Calculated properties

Compound & System & Functional & Remark & off-normal tilt of the molecular chains [deg] \\
\hline
bare Cu2O(111) & ordered monolayer of the thiol C7H8S (R-SH → RS* + H*, R = benzyl, H* on a surface anion), 3.23 molecules per nm², 1 per cell & rev-vdW-DF2 & this kind of calculation missed its lab check; such tilts were far too large; a non-stoichiometric surface may be more stable; includes a rearrangement of the surface & 45 \\